In2ScAlN4 in Cm, no. 8 (same cell size and shape as In2GaAlN4) was studied in vdW-DF2, where its orientationally averaged effective hole mass (harmonic average) equals 1.721 m_0. Within SCAN, a two-dimensional crystal of GaTe is found to have an EA of 3.76 eV. As measured, Co0.25Ni0.75 (alloy, fcc, Fm-3m) has a saturation moment per atom of 0.876 μB (298 K). Within PBEsol, CoNi3 in R-3m, no. 166 is found to have a magnetic moment per atom of 0.88 μB per atom. Mg8S7Se in P3m1, no. 156 (under uniaxial strain of -0.5% in the [0001] direction) was studied in PBEsol, where its cell length a equals 4.031 Å, its lattice parameter c equals 26.06 Å, its volumetric mass density equals 2.255 g/cm3, its mean NN distance equals 2.449 Å, its minimum distance from S to its nearest neighbors equals 2.437 Å and its longest S–neighbour distance in the first coordination sphere equals 2.454 Å. Within PBEsol, antiperovskite Mn3PdN in Pm-3m, no. 221 (FM spin arrangement) is found to have a magnetic moment per atom of 1.78 μB per atom. RuIr in P-6m2, no. 187 ((0001)-plane biaxial strain: -2.4%) was studied in PBE, where its cell length a equals 2.670 Å, its lattice parameter c equals 4.431 Å, its volumetric mass density equals 17.80 g/cm3, its mean NN distance equals 2.670 Å, its minimum distance from Ru to its nearest neighbors equals 2.670 Å and its longest Ru–neighbour distance in the first coordination sphere equals 2.699 Å. In4PAs3 in Pm, no. 6 was studied in PET-OMAD-S (machine-learned potential), where its softest optical mode frequency at q = 0 (negative if unstable) equals 39.77 1/cm. Pd3Nb2Se8 in Pbam, no. 55 was studied in PBEsol, where its V/N equals 22.2 A^3/atom.